First-principles data

Sc2CF2 (R-3m, rhombohedral) / DFT-LDA / calculated smallest direct gap: 1.319 eV
NaHfS2 (R-3m, rhombohedral) / HSE06 hybrid DFT / calculated band gap: 0.00 eV
Ca2Ge3O8 (C2/m) / HSE06 hybrid DFT / calculated band gap: 5.06 eV
Ta2GaC (R3m, rhombohedral) / DFT (PBEsol) / phonon-limited resistivity at 300 K: 16.0 μΩ cm
LaScSe2 (P4/mmm, tetragonal) / PET-OMat-S (machine-learned potential) (remark: without LO-TO splitting) / top optical phonon: 213 cm-1
SnGeSi3 (R3m) / HSE06 hybrid DFT / calculated band gap: 0.35 eV
CdSnF6 (Fm-3m, cubic), at the lattice parameters of CaSnF6 / MS1 / calculated band gap: 4.26 eV
Sr2RuZnO6 (I4/m, tetragonal) / r2SCAN meta-GGA (remark: without LO-TO splitting) / top optical phonon: 749 cm-1